Computed values

We ran PBE on MoCrO4 (Cmm2) (+1% uniaxial strain along [100]) and found that its density of states within about 0.4 eV of the Fermi level is 0.280 states/eV per atom, its largest spin moment on one atom is 2.527 μB, its energy relative to the unstrained cell is 1.402 meV/atom and its uniaxial stress, positive in tension is 4.571 GPa. When MoHfSe4 (P-3m1) (+1.5% biaxial strain in the (0001) plane) is calculated with PBE+D3(BJ), the density of states within about 0.4 eV of the Fermi level is 0.186 states/eV per atom, the energy relative to the unstrained cell is 5.334 meV/atom and the mean in-plane stress, positive in tension is 2.670 GPa. When Ru2Ca3 (P4132) is calculated with PBEsol, the density of states within about 0.4 eV of the Fermi level is 0.942 states/eV per atom. We ran AM05 on Ag10LaBa (Pmmm) and found that its density of states within about 0.4 eV of the Fermi level is 0.471 states/eV per atom.